First-principles data

When Li5Sn (P6/mmm) is calculated with r²SCAN, the net magnetic moment μ is 0.00 μB per atom.
We ran r²SCAN on PtCu$_{3}$Zn$_{4}$ (I4/mmm) and found that its net magnetic moment μ is 0.00 μB per atom.
We ran HSE on Ca(OH)$_{2}$ (C2/c) and found that its net magnetic moment μ is 0.00 μB per atom.
We ran r2SCAN+rVV10 on RhTeCl (P$\bar{3}$m1) and found that its net magnetic moment μ is 0.00 μB per atom.